First-principles data

When AlMoN2 in P-3m1, #164 (constrained to the CrMoN2 lattice) is calculated with GGA-PBE, the density of states N(E) averaged over approximately EF ± 0.2 eV is 0.274 states/eV per atom and the mean Fermi speed is 6.286 10⁵ m/s. We ran GGA-PBEsol on Fe2Pt3Ni in P2/m, #10 (sheared by +1.5% between the [001] and [010] axes) and found that its density of states N(E) averaged over approximately EF ± 0.2 eV is 0.969 states/eV per atom, its electron spin polarization in an energy window around EF is -54.57 % and its maximum local spin moment is 3.031 μ_B. We ran r²SCAN on delta-ZrH2 in Fm-3m (remark: doubtful: the average over energy may be far from the value at the Fermi level itself, and can even change the other way) and found that its density of states N(E) averaged over approximately EF ± 0.2 eV is 0.444 states/eV per atom. When B4N3P in Pmm2, #25 (ε_[010] = +2.4%, uniaxial) is calculated with GGA-PBEsol, the density of states N(E) averaged over approximately EF ± 0.2 eV is 0.014 states/eV per atom, the strain energy is 7.650 meV/atom and the applied uniaxial stress (σ > 0 for tension) is 14.06 GPa. We ran PBE+D3(BJ) on 1T-TiTe2 and found that its density of states N(E) averaged over approximately EF ± 0.2 eV is 0.476 states/eV per atom and its mean Fermi speed is 4.550 10⁵ m/s. We ran r²SCAN on fcc Fe in Fm-3m, #225 (remark: not the ground state) and found that its density of states N(E) averaged over approximately EF ± 0.2 eV is 0.812 states/eV per atom, its mean Fermi speed is 4.366 10⁵ m/s, its electron spin polarization in an energy window around EF is -68.27 % and its maximum local spin moment is 2.876 μ_B. Experimentally, it has an ordered moment of 0.7 μB (fcc, for Fe, metastable fcc phase). We ran rSCAN on Si2GeC in P-4m2 (+1.6% uniaxial strain along [110], other dimensions held) and found that its density of states N(E) averaged over approximately EF ± 0.2 eV is 0.168 states/eV per atom and its mean Fermi speed is 4.767 10⁵ m/s. When Cr4MnFeB4 in P4/m (on the lattice of Mo4MnFeB4) is calculated with DFT-LDA, the density of states N(E) averaged over approximately EF ± 0.2 eV is 0.942 states/eV per atom, the electron spin polarization in an energy window around EF is 14.18 % and the maximum local spin moment is 1.778 μ_B. When Mo3Co3SnGeSi2 in Pm, #6 is calculated with r²SCAN, the density of states N(E) averaged over approximately EF ± 0.2 eV is 0.768 states/eV per atom. We ran GGA-PBEsol on Sc2YN3 in P-3m1 (+1% biaxial strain in the (0001) plane) and found that its density of states N(E) averaged over approximately EF ± 0.2 eV is 0.027 states/eV per atom, its strain energy is 3.111 meV/atom and its average in-plane stress (tensile positive) is 4.230 GPa. When AuO2 in P42/mnm, #136 is calculated with GGA-PBE, the density of states N(E) averaged over approximately EF ± 0.2 eV is 0.302 states/eV per atom. When ordered In0.75Ga0.25Se in Cmmm, #65 (ε_[001] = +3%, uniaxial) is calculated with r²SCAN+rVV10, the density of states N(E) averaged over approximately EF ± 0.2 eV is 0.357 states/eV per atom. When ordered Sn1.5Ge0.5C in I-4m2, #119 is calculated with PBE+D3(BJ) (remark: doubtful), the density of states N(E) averaged over approximately EF ± 0.2 eV is 0.104 states/eV per atom. When Nb2Si3C5 in R3m, #160 (ε_[0001] = -2%, uniaxial) is calculated with GGA-PBE, the density of states N(E) averaged over approximately EF ± 0.2 eV is 0.336 states/eV per atom. We ran DFT-LDA on Pt2AgCu5 in Cmmm (-0.75% biaxial strain in the (010) plane) (remark: doubtful) and found that its density of states N(E) averaged over approximately EF ± 0.2 eV is 0.380 states/eV per atom. When Ba2CoVO6 in Pmm2, #25 is calculated with AM05+U, the density of states N(E) averaged over approximately EF ± 0.2 eV is 0.139 states/eV per atom, the electron spin polarization in an energy window around EF is -29.24 % and the maximum local spin moment is 2.742 μ_B.